1. monoclinic P21/c ZrO2 with 6.25% cation-site In doping and 1.56% of O sites vacant for charge compensation, +2% biaxial strain relative to the polar phase's (001) plane, lowest-energy orientation for this phase, one Zr30In2O63 SQS cell: r²SCAN+rVV10 Z*(In), mean 3.56 e, Z*(Zr), mean 5.27 e, Z*(O), mean -2.62 e
2. monoclinic P21/c HfO2 with 6.25% cation-site In doping and 1.56% of O sites vacant for charge compensation, 0% biaxial strain relative to the polar phase's (111) plane, lowest-energy orientation for this phase, one Hf30In2O63 SQS cell: r²SCAN+rVV10 (remark: the monoclinic phase is strongly distorted) Z*(In), mean 3.49 e, Z*(Hf), mean 5.17 e, Z*(O), mean -2.57 e